optB88-vdW//rev-vdW-DF2 run on adsorbed H atom on C6H6-precovered Mo(321), C6H6 precoverage 1.2 × 10¹⁴ cm⁻², simulation cell of 1.67 nm² in the surface plane (remark: the same calculation in rev-vdW-DF2 missed its lab check on clean surfaces; the clean surface's cell may differ in width) finished: change in adsorption energy from the clean surface (positive if weaker) = -0.05 eV